Calculated properties

crystal, symmetry, theory, remark, mixing energy relative to Cd₄SSe₂Te and Zn₄SSe₂Te in the Amm2 structure [meV per atom]
Zn₃CdSSe₂Te, "Pm, no. 6", LC-ωPBE, doubtful: it includes the strain energy of another functional's geometry, 19.99